Simulation summary

Task: estimate the DFT-r2SCAN result for Ca2BN2F (Pnma, orthorhombic).
Answer: elastic constant (C11) 126 GPa, elastic constant (C12) 54.7 GPa, elastic constant (C13) 80.3 GPa, elastic constant (C22) 144 GPa, elastic constant (C23) 42.9 GPa and elastic constant (C33) 134 GPa

Q: What does DFT-r2SCAN give for La2Ag7Al3 (P2/m, monoclinic)?
A: The elastic constant (C44) is 35.6 GPa, the elastic constant (C55) is 35.5 GPa, the elastic constant (C66) is 40.2 GPa, the elastic constant (C15) is 1.8 GPa, the elastic constant (C25) is -3.3 GPa and the elastic constant (C35) is 2.6 GPa.

Q: What does r²SCAN+rVV10 give for La3BiTe2 (Immm, orthorhombic)?
A: The elastic constant (C11) is 96.3 GPa, the elastic constant (C12) is 13.5 GPa, the elastic constant (C13) is 64.6 GPa, the elastic constant (C22) is 148 GPa, the elastic constant (C23) is 13.1 GPa and the elastic constant (C33) is 94.9 GPa.

Q: What does DFT-r2SCAN give for Ca4DyO(BO3)3 (Cm, monoclinic)?
A: The elastic constant (C46) is 5.1 GPa.